DFT results

Q: What does r²SCAN give for an O atom (bonded to 2 In and 1 Ga; 3.92 Å from the defect) at an O vacancy (charge +2; the missing O was bonded to 1 In and 2 Ga; nearest metals Ga at 2.1 Å, In at 2.1 Å, Ga at 2.2 Å, Ga at 2.6 Å and Ga at 3.4 Å) in amorphous In-Ga oxide (In:Ga = 1:2) (remark: such values missed their lab check; a learned potential made the glass; includes a lasting rearrangement of the glass)?
A: The ¹⁷O quadrupolar coupling constant C_Q is 5.41 MHz and the quadrupolar asymmetry is 0.26.

Q: What does rev-vdW-DF2 give for Fe_W + H adatom pair in a suspended 2H-WSe₂ monolayer (remark: the same atoms are lower as another defect; its spin or shape changed in this method; a lower bound, as the guest's own compounds aren't counted; not checked against measurements)?
A: The ΔEf(q = 0) at the W-rich limit, with μ_Fe set by Fe(bcc) and μ_H by H₂(g) is 2.65 eV and the ΔEf(q = 0) at the Se-rich limit, with μ_Fe set by Fe(bcc) and μ_H by H₂(g) is 1.17 eV.

Q: What does r²SCAN+rVV10//rev-vdW-DF2 give for the reaction SiH2I2* → SiH2I* + I* on Si-terminated PtSi(011) (axes b < a < c) precovered with 6.3 Cl per nm² (slab cell with a surface area of 1.58 nm²) (remark: the same calculation in rev-vdW-DF2 missed its lab check on clean surfaces' barriers; the surface itself rearranges; the barrier may be too high, as the path starts above the reactants' lowest state; the layer rearranges into a higher form than its reference, and a lower one may exist)?
A: The Ea from the adsorbed reactant is 1.47 eV and the reverse activation energy relative to the separately adsorbed products is 1.12 eV.

Q: What does r²SCAN on HSE06 geometries give for Al on Si's site next to interstitial H in α-quartz SiO2 (space group P3221) (charge +1, spin 1/2, about C1 symmetry, nucleus: O with 2 Si at 1.60 to 1.63 Å, 2.54 Å from the atom with the most spin) (remark: HSE06, which gave the structure, may spread the hole too far; in a test radical the isotropic part was over 25% off the all-electron value)?
A: The ¹⁷O isotropic hyperfine coupling constant is -14.9 MHz and the ¹⁷O dipolar hyperfine coupling T (A∥ = a_iso + 2T) is -16.4 MHz.

Task: estimate the scalar-relativistic r²SCAN result for an isolated pair of neutral Mg and Kr atoms (lowest electronic state found, relative to the separate atoms) (remark: not checked against measurements).
Answer: potential energy of interaction with the atoms 1.8 Å apart 5.795 eV, potential energy of interaction with the atoms 2 Å apart 3.138 eV, potential energy of interaction with the atoms 2.2 Å apart 1.806 eV, potential energy of interaction with the atoms 2.4 Å apart 1.097 eV, potential energy of interaction with the atoms 2.6 Å apart 0.691 eV and potential energy of interaction with the atoms 2.8 Å apart 0.442 eV

Task: estimate the PBEsol on r²SCAN geometries result for Cr_Al at the unstable stacking fault along the 1/6[112̄] slip path on (111) in Al (space group Fm3̄m, #225) (remark: not checked against measurements; this method finds another magnetic state).
Answer: ΔE_seg (site adjacent to the fault plane, nearest position, negative = segregation favored) 0.162 eV and ΔE_seg (most favorable site near the fault, negative = segregation favored) -0.004 eV

Task: estimate the HISS result for nitrogen incorporated in place of oxygen in an amorphous In-Ga-O network (In-to-Ga ratio of 3 to 1) (O site originally coordinated by Ga (1.95 Å) and three In (2.14, 2.26, 2.45 Å), EF at the CBM, referenced to ½N₂ and ½O₂) (remark: a learned potential made the glass; not checked against measurements, and a related check on crystals missed; one site in one model).
Answer: E_f (q = +1) 6.23 eV and E_f (q = -1) 4.04 eV

Task: estimate the rev-vdW-DF2 result for the band of the N-H stretch of weakly hydrogen-bonded NH2 bonded to Hf and Si (the lower in wavenumber of 2 such; one mode per cell) at the reacting site after the step N-HfCl3* + NH3 → N-HfCl2(NH2)* + HCl (earlier: HfCl4 binds at N-H and loses Cl as HCl) on NH₂/NH-terminated β-Si₃N₄(0001) (6.0 NH₂ nm⁻², 6.0 NH nm⁻²) (1.5 nm² per periodic cell) (remark: not checked against measurements; the product may have lower forms).
Answer: per-cell infrared absorption intensity for light polarized normal to the surface 32 km/mol

Q: What does optB88-vdW//rev-vdW-DF2 give for adsorbed CH₂CNC on Co/Si-terminated CoSi(100) (remark: the same calculation in rev-vdW-DF2 missed its lab check)?
A: The E_form (ref. CH₄(g), NH₃(g), H₂(g)) is 4.19 eV.

Task: estimate the r²SCAN result for vacancy-mediated migration of Al in Nb (space group Im3̄m, #229) (substitutional on the Nb site, paired with V_Nb) (remark: not checked against measurements).
Answer: migration barrier in all three dimensions 0.94 eV, peak energy of the highest impurity–vacancy exchange step, measured from the most strongly bound impurity–vacancy pair 0.94 eV and solute–vacancy binding enthalpy at 0 K (positive when the pair is bound) 0.31 eV

Task: estimate the PBE0-D3(BJ) on r²SCAN+rVV10 geometries result for one H2O molecule in Ga₂O₃ in non-crystalline form (at the bottleneck of one simulation cell, centered 1.86 Å from the nearest atom of the unperturbed glass, shortest guest–host contact H···O 1.37 Å) (remark: not checked against measurements; a learned potential made the glass; for the intact gas, which may also react with the glass; the gas reacts beyond the saddle; one of the path's saddles is unconfirmed, so the barrier may be too low; a lower site may be missing).
Answer: migration barrier from the lowest-energy site to the highest saddle point on the most favorable path through the glass 2.69 eV

Task: estimate the CCSD(T)//PBE0-D3(BJ) result for the gas-phase reaction Li(iPr-amd) + H2O → Li(OH) + HiPr-amd (iPr-amd: N,N'-diisopropylacetamidinato) (remark: not checked against measurements).
Answer: reaction enthalpy change, ΔH_rxn (298 K) 39.6 kJ mol⁻¹